Calculated properties

According to vdW-DF3-opt2, La substituting for Ba (14-fold site) in Ba4SrInAl5 (P-6m2) (1 in 12) has a density of states within about 0.4 eV of the Fermi level of 0.663 states/eV per atom.

According to DFT-LDA, PdAu3In3Sn3 (P3m1) (remark: doubtful) has a density of states within about 0.4 eV of the Fermi level of 0.344 states/eV per atom.